First-principles data

At the vdW-DF-cx level, rhombohedral Zr3Ta3AlIr [R32] (superlattice with a 2 + 2 repeat) shows a density of states within about 0.4 eV of the Fermi level of 0.829 states/eV per atom.
At the DFT-PBEsol level, TaNbMo2C2 [P3m1] shows a density of states within about 0.4 eV of the Fermi level of 0.372 states/eV per atom.
According to DFT-r2SCAN, CrB-type nickel monoboride has a density of states within about 0.4 eV of the Fermi level of 0.292 states/eV per atom, a shear modulus (Hill average) of 122.2 GPa, a Young's modulus (Hill average) of 319.6 GPa, a Poisson's ratio (Hill average) of 0.308, a longitudinal speed of sound in a polycrystal of 7.762 km/s and a transverse speed of sound in a polycrystal of 4.089 km/s.
At the r2SCAN+rVV10 level, rhombohedral TiNi4 [R-3m] shows a density of states within about 0.4 eV of the Fermi level of 1.157 states/eV per atom, a spin polarisation near the Fermi level of -47.21 % and a largest spin moment on one atom of 0.810 μB.
According to GW (G₀W₀@PBEsol), hexagonal AlAg [P-6m2] (superlattice with a 1 + 1 repeat) has a density of states within about 0.4 eV of the Fermi level of 0.247 states/eV per atom.
At the DFT-r2SCAN level, orthorhombic TaTi [Pmma] (superlattice with a 2 + 2 repeat) shows a density of states within about 0.4 eV of the Fermi level of 1.182 states/eV per atom.
According to r2SCAN+D3(BJ), monoclinic HfTiI5Br [Cm] (superlattice with a 1 + 1 repeat) has a density of states within about 0.4 eV of the Fermi level of 0.311 states/eV per atom.
According to DFT-PBEsol, orthorhombic La2ZrTiSiGe [P222] (superlattice with a 2 + 2 repeat) has a density of states within about 0.4 eV of the Fermi level of 1.203 states/eV per atom.
According to DFT (LDA), orthorhombic TiV2MoN2 [Imm2] has a density of states within about 0.4 eV of the Fermi level of 0.674 states/eV per atom.
According to v2-sregTM, tetragonal LaPt2Ga2 [P4/nmm] has a density of states within about 0.4 eV of the Fermi level of 0.664 states/eV per atom.
According to DFT-PBEsol, orthorhombic HfMn2AsP [Pmmn] (superlattice with a 2 + 2 repeat) has a density of states within about 0.4 eV of the Fermi level of 0.826 states/eV per atom.
At the DFT-r2SCAN level, tetragonal CaNiPdGeSi [P4/nmm] (superlattice with a 1 + 1 repeat) shows a density of states within about 0.4 eV of the Fermi level of 0.492 states/eV per atom.